First-principles data

r²SCAN+rVV10 run on single Ni adatom at an A step (with a square microfacet) of Os(0001) finished: distance to the nearest Os atom (at the step's foot) = 2.44 Å, Bader charge (at the step's foot) = 0.09 e, magnitude of its Hirshfeld spin moment (at the step's foot) = 0.01 μB
PBEsol run on oxygen-deficient ferroelectric o-phase HfO₂ (Pca2_1), uncompensated, O-site vacancy fraction 3.12%, (111) film at 0% biaxial strain, Hf32O62 cell, uniform polarization reversal with oxygen crossing the cation planes, through Pbcm (remark: the same calculation in r2SCAN+rVV10 missed its lab check; real films switch at far lower fields) finished: intrinsic coercive field from the path's steepest slope (forward) = 16.9 MV/cm, intrinsic coercive field from the path's steepest slope (backward) = 16.9 MV/cm
HSE06 on r²SCAN geometries run on a-InZnO (In:Zn = 1:5), O atom (bonded to 4 Zn; 3.03 Å from the defect) at an O vacancy (charge +2; the missing O was bonded to 1 In and 3 Zn; nearest metals Zn at 2.2 Å, In at 2.3 Å, Zn at 2.3 Å, Zn at 2.5 Å and Zn at 3.3 Å) (remark: such values missed their lab check; a learned potential made the glass; the sign means little, as η is near 1) finished: quadrupole coupling C_Q of ¹⁷O = 1.89 MHz
r²SCAN+rVV10 run on polar orthorhombic (Pca21) ZrO₂ with Sr on 6.25% of the cation sites and W on 6.25% of the cation sites, stress-free, one quasi-random Zr28Sr2W2O64 cell, uniform polarization reversal with oxygen crossing the cation planes, through Pbcm finished: volume per cation site (at the transition state) = 33.64 Å³, calculated band gap (at the transition state) = 2.91 eV
harmonic transition-state theory on RPBE//rev-vdW-DF2 run on decomposition of SiH₃N(CH₃)₂* to N(CH₃)₂* + SiH₃* on Si-terminated Mo₃Si(110) with an overlayer of 8.9 Si atoms nm⁻², 1.35 nm² cell (remark: may be too fast, as any rise to the separated fragments isn't counted; the reactant is unbound in this method, so this means little) finished: log10 of the forward rate constant in s⁻¹ (200 °C) = 11.5, log10 of the forward rate constant in s⁻¹ (300 °C) = 11.7, log10 of the forward rate constant in s⁻¹ (400 °C) = 11.8
binary-encounter-Bethe (BEB) theory on G0W0 levels//ωB97X-D3(BJ) run on gaseous BH2(NEtMe), name: (ethylmethylamino)borane (remark: not checked against measurements) finished: electron energy at the peak of the ionization cross section = 74 eV
PBEsol on HSE06 geometries run on Si3N4 on the polar faces of GaN, N dangling bond (backed by two Si and one Ga) (charge -1; 1.1 Å into the amorphous Si3N4 from the interface at the Ga face (0001) of GaN; nearest its centre are N at 0.0 Å, Si at 1.7 Å and Si at 1.7 Å) in a stack (remark: atoms' shifts narrowly missed their lab check; one small model of the interface) finished: initial-state N 1s binding-energy shift caused by the defect (one atom 3.3 Å from the defect's centre) = -0.42 eV
HSE06-D3(BJ)//r²SCAN+rVV10 with a ωB97M-V cluster correction run on H/Ge(111) at a coverage of one H on every top-layer Ge atom, etch step (*Ge)SiCl3 → *GeCl + SiCl2(g) (SiCl2 leaving), 1.25 nm² cell (remark: r2SCAN+rVV10 missed its lab check on desorption) finished: reaction energy (to the separated products) = 2.20 eV
PBE0-D3(BJ)/SMD//B3LYP-D4 run on the aqueous cleavage of the Al-N bond of AlF2(H2O)-NHAl(OH)2(H2O) (a cluster model of AlN) by water, 3 further explicit waters, in pure water, hydrolysis (remark: this method missed its lab check; the metal has fewer neighbors than in many solids, so may react far more easily than its film; the metal may hold too few waters; ωB97M-V's barriers on metals are below measured ones; forms with a further bridge, which can be much lower, were left out) finished: Gibbs energy barrier at 25 °C (largest rise from the reactants or any minimum reached first) = 48.9 kJ/mol, log10 of the Eyring rate per bond in s⁻¹ (25 °C, in pure water) = 4.2
RPBE//rev-vdW-DF2 run on the reaction BH3* → BH2* + H* on Rh(111) precovered with 1.9 acac per nm², 1.57 nm² cell, acac: acetylacetonate (remark: any barrier to entering the layer is left out) finished: energy of the transition state relative to the gas-phase reactant = -1.67 eV
r²SCAN ΔSCF on HSE06 geometries run on a-Al₂O₃-coated a-InGaZn₄O₇, O atom (bonded to 1 Zn at 2.04 Å and 2 In at 2.11 to 2.16 Å; 2.8 Å from the defect's centre; 2.6 Å into the amorphous InGaZn4O7 from the interface) at interstitial O (charge -2; 2.2 Å into the amorphous InGaZn4O7 from the interface) in a stack (remark: atoms' shifts narrowly missed their lab check; one small model of the interface; includes a wider rearrangement of the stack) finished: core-level O 1s binding-energy shift (relative to the same atom without the defect) = -0.53 eV
r²SCAN on HSE06 geometries run on ZrHfO₄ (Pc), complex formed by a lanthanum substitutional on zirconium and an oxygen vacancy, polar orthorhombic phase, Hf and Zr in alternate (001) planes, charge 0, spin 1/2, on the O site with 1 Hf and 2 Zr at a mean 2.11 Å, about C1 symmetry, nucleus: Hf with 6 O at 2.04 to 2.20 Å, with the most spin finished: net spin on the atom (in its Voronoi cell) = 0.254 electrons
r²SCAN run on BAs (F-43m), under a constant hydrostatic tension of 2 GPa, in tension along [100], other stresses relaxed, stress and strain counted from the hydrostatic state (remark: not checked against measurements) finished: ideal tensile strength (first peak of the true stress) = 49.4 GPa, engineering tensile strain at the peak stress = 32.5 %
PBEsol on HSE06 geometries run on AlN, complex formed by a gallium substitutional on aluminum and a zinc substitutional on aluminum, charge +1, spin 1, about Cs symmetry, nucleus: Al with 4 N at 1.87 to 1.91 Å, 1.91 Å from the atom with the most spin finished: quadrupole coupling eQVzz/h of ²⁷Al = 3.59 MHz, net spin on the atom (in its Voronoi cell) = 0.002 electrons
r²SCAN on r²SCAN+rVV10 geometries run on vacuum-separated HfO₂ (011) slab containing 8 cation planes and constructed from the non-centrosymmetric orthorhombic structure (space group Pca2_1), polar axis c, with 1 × (O replaced by N on the positive face and O replaced by F on the negative face) per 37 Å² cell (remark: not checked against measurements; the bare film is only metastable) finished: energy change from the bare film (per pair of charges put on the faces, taking up HF and NH3 and giving off H2O, negative if favorable) = -0.064 eV
DD-r²SCAN run on bixbyite In2O3 (Ia-3), N on O's site, net spin 0 μB at charge +5 and 1 μB at charge +4 (remark: it has rearranged away from the named sites; an unsure charge correction; the same atoms are lower as another defect; from an extrapolated curve; such barriers missed their lab check, and real ones can be far lower) finished: classical capture barrier from the configuration-coordinate curves (electron capture at charge +5) = 0.41 eV